ordered Hf0.5Zr0.5Se2 (I4_1/a, no. 88) by DFT-PBEsol → total energy with respect to the P-4m2 structure -9.19 meV/atom
Zn4S2SeTe (P3m1, no. 156), under uniaxial strain of +4.5% in the [0001] direction by DFT-PBEsol → a-axis length 3.915 angstrom, cell length c 13.58 angstrom, density 4.902 g/cm3, ⟨dNN⟩ 2.420 angstrom, min. Zn–1NN distance 2.370 angstrom, longest Zn bond length in the first coordination shell 2.691 angstrom
ZnCdSeTe (P3m1, no. 156) by PBE+D3(BJ) → V/N 28.5 Å3/atom
Na3H6TaO7 (R3, no. 146), (0001) in-plane biaxial strain of +1.6% by DFT-PBEsol (remark: doubtful) → mh* (harmonic average over directions) 5.066 m_e
zinc blende AlN by PET-MAD-S 1.6 (machine-learned potential) → Voigt–Reuss–Hill shear modulus 132.4 GPa, isotropic Young's modulus in the Voigt–Reuss–Hill (VRH) scheme 323.0 GPa, C11 292.2 GPa, C12 141.8 GPa, C44 193.4 GPa, VRH Poisson's ratio 0.220; vs observed: AlN (P63mc): shear modulus 131 GPa, Poisson's ratio 0.25 (ceramic, 298 K); AlN (hexagonal, P63mc): Young's modulus 350 GPa (ceramic)
Na3LiI4 (P-43m) by DFT-PBE → Voigt–Reuss–Hill shear modulus 2.40 GPa, isotropic Young's modulus in the Voigt–Reuss–Hill (VRH) scheme 6.72 GPa, C11 13.34 GPa, C12 10.68 GPa, C44 3.54 GPa
NbMoN2 (P-3m1), +3% biaxial strain in the (11-20) plane, other dimensions held by PET-OMAD-S (machine-learned potential) → elastic strain energy 44.42 meV/atom, avg. in-plane stress (+ = tension) 21.83 GPa
Mg3Se2Te (P3m1, no. 156) by DFT-PBEsol → a-axis length 4.331 angstrom, cell length c 20.97 angstrom, density 3.496 g/cm3, ⟨dNN⟩ 2.604 angstrom, min. Mg–1NN distance 2.573 angstrom, longest Mg bond length in the first coordination shell 2.794 angstrom
Ge5Si3 (R3m), +1.5% biaxial strain in the (0001) plane by GFN1-xTB (tight binding) → elastic strain energy 4.796 meV/atom, avg. in-plane stress (+ = tension) 2.138 GPa
Ga5ScN6 (P3m1), on the lattice of Ga5AlN6 by DFT-PBE → computed Eg (direct) 2.220 eV
sinoite (Si2N2O), under uniaxial strain of -1% in the [001] direction by DFT-PBEsol → ε(0) 6.2; vs observed: Si2N2O (Cmc21): static permittivity 6.1 (ceramic, sintered with lithium oxide additive)
CuLaOSe (P4/nmm, no. 129) by HSEsol → computed Eg (direct) 2.666 eV; vs observed: band gap 2.82 eV (tetragonal, direct)
ordered Ge0.5Si0.5O2 (C2, no. 5), (001) in-plane biaxial strain of +1.6% by DFT-PBE → electron band mass 0.56 m_e
NiFeMn4B4 (C2/m, no. 12) by DFT-PBEsol → density 7.348 g/cm3, ⟨dNN⟩ 1.964 angstrom, a-axis length 7.735 angstrom, cell parameter along the b axis 3.044 angstrom, cell length c 7.772 angstrom, lattice angle β of the conventional cell 111.2 deg
Au4EuAs4P2 (C2/c, no. 15) by PBE+U → net spin moment 0.65 μB per atom
Zn2CdMgO4 (P3m1, no. 156), under uniaxial strain of +2.25% in the [11-20] direction by DFT-PBEsol → average Poisson strain -0.832 %